Computed values

| Formula | Method | Remark | Result |
|---|---|---|---|
| In(101) on top of TaN(001) (rock salt type) | r2SCAN+rVV10 | - | θ_c 0 deg; interfacial distance 2.72 Å |
| V(110) on top of orthorhombic perovskite-type LaScO3(010) | r2SCAN+rVV10 | this method failed a lab check: a work of adhesion's change between two substrates | θ_c 102 deg |
| Pb(001) on top of TaN(001) (rock salt type) | r2SCAN+rVV10 | - | θ_c 0 deg; interfacial distance 2.68 Å |
| TiN(001) on top of TaN(001) (rock salt type) | r2SCAN+rVV10 | - | θ_c 97.6 deg; interfacial distance 2.18 Å |